We ran HSE06 ΔSCF on r2SCAN+rVV10 geometries on a C atom (in CF2O; bonded to 2 F and O, and to O of the surface) of reacted COF2 (turned into CHF2O2 (with OH from the slab, on Si)) on α-cristobalite SiO2(101) with 4.9 single silanols per nm² (coverage 0.61 per nm²) (remark: its lab check passed, but had no case like this; other products may be lower) and found that its binding energy Eb of the carbon 1s level with respect to the vacuum level of the surface without adsorbates (calibrated to one measured line) is 298.82 eV.

When a C atom (bonded to H, N and 2 C; one of 2 alike) of intact adsorbed SiH3(NiPr2) on bare Mo(110) slab (0.89 nm⁻² coverage) is calculated with r2SCAN ΔSCF on r2SCAN+rVV10 geometries (remark: its lab check passed, but had no case like this; at best metastable, as a reacted form is lower), the C 1s XPS peak position on a Fermi-referenced binding-energy scale calibrated with one measured line is 285.80 eV.

We ran PBEsol ΔSCF on r2SCAN+rVV10 geometries on a C atom (in C2H5Ga; bonded to 3 H and C) of reacted GaEt3 (split into C2H5Ga (on Ru) and 2 × C2H5 (on Ru)) on bare Ru(0001) slab (0.99 nm⁻² coverage) (remark: its lab check passed, but had no case like this; other products may be lower; the hole is probably overscreened in this small cell; a charge-transfer final state, so the main line may lie higher) and found that its C 1s XPS peak position on a Fermi-referenced binding-energy scale calibrated with one measured line is 284.69 eV.

When a C atom (in C3H7Cl2Si; bonded to 2 H and 2 C) of reacted Si(nPr)Cl3 (split into C3H7Cl2Si (on Hf and O) and Cl (on Hf)) on OH-terminated m-HfO2(-111) (terminal OH: 2.3 nm⁻², bridging OH: 2.3 nm⁻²) (0.76 nm⁻² coverage) is calculated with r2SCAN ΔSCF on r2SCAN+rVV10 geometries (remark: its lab check passed, but had no case like this; other products may be lower), the binding energy Eb of the carbon 1s level with respect to the vacuum level of the surface without adsorbates (calibrated to one measured line) is 289.52 eV.